compound & space group & theory & remark & ΔH$_{f}$ [eV atom⁻¹] \\
\hline
Ti$_{3}$V$_{3}$MoCo & Fmm2, #42 & DFT-HSE06 & doubtful: it includes the strain energy of another functional's geometry & 0.09 \\
BaCdPCl & R3m, #160 & PET-MAD-S 1.6 (machine-learned potential) & - & -1.40 \\
Ca$_{2}$IrInO$_{6}$ & C2/m, #12 & r2SCAN+rVV10 & doubtful: it includes the strain energy of another functional's geometry & -2.13 \\
trigonal Cu2LaO4Sc & P-3m1 & DFT-HSE06 & - & -2.39 \\
RuAg$_{7}$ & I4/mmm, #139 & MACE-MPA-0 (machine-learned potential) & - & 0.24 \\
MgHgZnS$_{3}$ & P3m1, #156 & WC & - & -0.78 \\
RuPt$_{6}$Ni & P4/mmm, #123 & DFT-HSE06 & doubtful: it includes the strain energy of another functional's geometry & -0.16 \\
MnRuIrGa & R3m, #160 & DFT-r2SCAN & - & -0.46 \\
WNb & R$\bar{3}$m, #166 & SCAN & doubtful: it includes the strain energy of another functional's geometry & 0.45 \\
SnPt2MoS8 & P2/m & r2SCAN+rVV10 & - & -0.51 \\
Hf$_{2}$TaTiO$_{8}$ & C222, #21 & optPBE-vdW & - & -3.42 \\
lithium aluminum disulfide & I$\bar{4}$2d, #122 & RPA@r2SCAN & doubtful: it includes the strain energy of another functional's geometry & -1.62 \\